First-principles data

bare TiN(100) versus amorphous SiO2 with 4.1 OH per nm², initial uptake of WF6 after the inhibitor acetylacetone (enol) (100 Pa; a layer with a one-molecule gap in each cell wherever it stays), precursor at 10 Pa
functional: transition-state theory on rev-vdW-DF2//r2SCAN+rVV10 (no better than guessing on published processes)
remark: this method missed its lab check on sticking probabilities; first steps on ideal surfaces, not a film's selectivity; one patch of a glass that a learned potential made; the slab has a lower form; this approach missed its lab check on selectivity; uptake on TiN(100) is rough
decimal log of the ratio of uptake rates on TiN(100) and on SiO2 at 250 °C: 7.0
decimal log of the ratio of uptake rates on TiN(100) and on SiO2 at 400 °C: 6.0
decimal log of the ratio of uptake rates on TiN(100) and on SiO2 at 550 °C: 5.2